Task: estimate the PBEsol result for the (11-20) surface of Ca2Cu2AsSb (space group P-6m2) (8.6 Å film).
Answer: valence band maximum below the vacuum level 3.97 eV

Q: What does PBEsol give for aluminum orthoniobate (AlNbO$_4$) (space group P2/c) (remark: without LO-TO splitting)?
A: The highest phonon wavenumber at q = 0 (without LO–TO splitting) is 828 cm-1.

Task: estimate the HSE06+D3 result for a 2D slab of TaO$_2$I (space group Cmcm) (1 layer).
Answer: average distance from each atom to its closest neighbor 2.204 Å, thickness between the outermost atoms 7.306 Å, length of lattice vector a 3.769 Å and length of lattice vector b 3.837 Å

Task: estimate the HISS result for $\mathrm{W_{In}}$ in Pd-In compound PdIn (space group Pm$\bar{3}$m) (1 in 16).
Answer: average DOS within approximately ±0.4 eV of the Fermi level 0.341 states/eV per atom

Q: What does HISS give for Ag2ZnF5 (space group Cmcm)?
A: The average DOS within approximately ±0.4 eV of the Fermi level is 0.330 states/eV per atom.

Task: estimate the r2SCAN result for neutral $\mathrm{Va_{Fe}}$ in Fe-Pt-Ni compound Fe$_3$PtNi$_4$ (space group R$\bar{3}$m) (32-atom cell).
Answer: average outward displacement of the defect's nearest neighbors -0.044 Å and displacement d$_{max}$ of the most displaced host atom 0.119 Å

Task: estimate the rev-vdW-DF2 result for Ca$_4$Pt$_4$SiGe$_3$ (space group R3).
Answer: average DOS within approximately ±0.4 eV of the Fermi level 0.312 states/eV per atom

Task: estimate the LDA result for neutral $\mathrm{B_{i}}$ in yttrium scandium gallium nitride (YSc$_2$GaN) (space group P4/mmm) (30-atom cell, from the pure elements) (remark: doubtful: it includes the strain energy of another functional's geometry).
Answer: E$_f$ 0.27 eV

Q: What does r2SCAN give for the (11$\bar{2}$0) facet of rocksaline MgMoN$_2$ (4.3 Å film)?
A: The surface energy per unit area is 3.17 J/m^2.

Q: What does PBEsol give for the V-Ru-Fe compound V$_5$Ru$_2$Fe (space group I4/mmm)?
A: The heat of formation is -0.27 eV atom⁻¹.

Q: What does optB88-vdW give for a 2D slab of vanadium(IV) selenide (VSe$_2$) (space group P$\bar{6}$m2) (1 layer)?
A: The largest on-site spin moment is 1.048 μ_B.

In experiments on ZnS (F-43m), a = 5.43 Å (zinc blende).
Task: estimate the r2SCAN result for zinc-blende ZnS (space group F$\bar{4}$3m).
Answer: length of lattice vector a 5.390 Å